TASK predicts that Si on C's site near the interface of nitrided SiO2 on the polar faces of 4H-SiC (0.7 Å into the 4H-SiC from interface 1, the Si face, (0001), of 4H-SiC against nitrided SiO2, at a site bonded to 4 Si) (remark: one site in one model; a metastable level in HSE06; includes a wider rearrangement of the stack; its rebonding leaves an atom further out short of a bond; not converged with the cell's size; the same calculation in HSE06 missed its lab check) has a thermodynamic transition level ε(+4/+3) relative to the 4H-SiC valence band maximum of 0.05 eV.